When tetragonal NiCuAl$_{2}$ (P4/mmm) is calculated with DFT (PBE), the lattice constant a is 2.913 Å and the lattice constant c is 5.976 Å.

When neutral Al$_{Ni}$ in tetragonal PtNiCuAl$_{3}$ (P4mm) (24-atom simulation cell, with respect to the elemental phases) is calculated with DFT (PBEsol), the formation energy is 2.2 eV.

We ran rSCAN on the (010) surface of marcasite FeTe2 (Pnnm) (15.4 Å film) (remark: doubtful: it includes the strain energy of another functional's geometry) and found that its surface energy is 1.0 J/m2.

We ran MACE-MPA-0 (machine-learned potential) on Cd$_{Ga}$ in tetragonal Sc$_{2}$GaN$_{3}$ (I4/mmm) (substitution level 1/5) (remark: doubtful: this method may have relaxed the cell to another structure than the given one) and found that its substitution energy is 0.9 eV.

We ran DFT (PBEsol) on neutral V$_{Mg}$ in monoclinic MgCd$_{2}$S$_{2}$Se (Cm) (biaxial ε$_{∥}$ = -2.4%, (11-20) plane in the ordered lattice's basis, cell size 24 atoms, μ$_{i}$ at pure-element values) and found that its formation energy is 5.4 eV.

When neutral F$_{i}$ in tetragonal Ga$_{3}$AsSb$_{2}$ (I-4m2) (30 atoms per supercell) is calculated with DFT (PBEsol), the theoretical gap between filled and empty levels is 0.000 eV.

When TlGaAlP3 (Imm2) is calculated with vdW-DF-cx, the theoretical band gap is 0.7 eV.

We ran hybrid DFT (HSE06) on monoclinic SnGeSSe (Pm) and found that its theoretical band gap is 1.1 eV.